gaseous WOF4(SMe2)
functional: PBE0-D3(BJ)
r(W-O) between the central atom and the ligand: 1.675 angstrom
shortest center-to-ligand W-F distance: 1.850 angstrom
longest W-F bond length, centre to ligand: 1.864 angstrom
r(W-S) between the central atom and the ligand: 2.841 angstrom
intrinsic atomic orbital partial charge on the central tungsten: 2.21 e
QTAIM atomic charge q(W) at the central atom: 3.26 e

gaseous WO(NMe2)⁺, singlet, cation of: (dimethylamido)oxotungsten
functional: ωB97X-D3(BJ)
remark: a ground state's spin is unsure
W–O distance: 1.650 angstrom
W–N distance: 1.832 angstrom
N-W-O bond angle: 102 °

gaseous WO(NMe2)2, name: bis(dimethylamido)oxotungsten
functional: ωB97X-D3(BJ)
W–O distance: 1.687 angstrom
r(W-N) (center to ligand): 1.923 angstrom
nitrogen–tungsten–nitrogen angle: 130 °
N-W-O bond angle: 115 °

gaseous WOF2⁻, doublet, anion of: difluorooxotungsten
functional: ωB97X-D3(BJ)
W–O distance: 1.706 angstrom
r(W-F) (center to ligand): 1.926 angstrom
fluorine–tungsten–fluorine angle: 115 °
F-W-O bond angle: 122 °

gaseous WOF2, name: difluorooxotungsten
functional: ωB97X-D3(BJ)
W–O distance: 1.669 angstrom
r(W-F) (center to ligand): 1.839 angstrom
fluorine–tungsten–fluorine angle: 132 °
F-W-O bond angle: 114 °

gaseous WOI⁺, triplet, cation of: iodooxotungsten
functional: ωB97X-D3(BJ)
W–O distance: 1.643 angstrom
W–I distance: 2.499 angstrom
I-W-O bond angle: 110 °

gaseous WO2Cl⁺, singlet, cation of: chlorodioxotungsten
functional: ωB97X-D3(BJ)
r(W-O) (center to ligand): 1.665 angstrom
W–Cl distance: 2.191 angstrom
Cl-W-O bond angle: 107 °
oxygen–tungsten–oxygen angle: 105 °

gaseous WOCl4(C2H4)
functional: PBE0-D3(BJ)
r(W-O) between the central atom and the ligand: 1.661 angstrom
r(W-Cl) between the central atom and the ligand: 2.287 angstrom
shortest center-to-ligand W-C distance: 3.240 angstrom
longest W-C bond length, centre to ligand: 3.243 angstrom
intrinsic atomic orbital partial charge on the central tungsten: 1.54 e
QTAIM atomic charge q(W) at the central atom: 2.67 e

gaseous W(O)H, name: hydridooxotungsten
functional: ωB97X-D3(BJ)
W–O distance: 1.681 angstrom
W–H distance: 1.762 angstrom
H-W-O bond angle: 122 °

transition state in the aqueous cleavage of the W-O bond of WO2(OH)-OWO2OH (a cluster model of WO3) by OH⁻, 4 further explicit waters, etchant at 1 mol/L, hydrolysis; at this point: W-O breaks
functional: B3LYP-D4/C-PCM
W(central)–O(leaving) bond length: 2.837 angstrom
absolute value of the imaginary frequency: 45 cm-1

gas-phase reaction WCl5 + Si(OH)(NH2)3 → W(OSi(NH2)3)Cl4 + HCl, second reactant: a molecular model of a silanol on nitride; surface modeled: silicon nitride
functional: ωB97X-D3(BJ)
length of the new tungsten–oxygen bond in the first reaction product: 1.77 angstrom
MBO(W–O) for the new bond in the first product: 1.38
Hirshfeld partial charge on the W atom of the first product: 0.59 e
length of the newly formed H–Cl bond in the second product: 1.28 angstrom
Mayer bond order of the new H-Cl bond in the second product: 0.99

gaseous WOBr⁻, triplet, anion of: bromooxotungsten
functional: ωB97X-D3(BJ)
remark: a ground state's spin is unsure
W–O distance: 1.714 angstrom
W–Br distance: 2.541 angstrom
Br-W-O bond angle: 157 °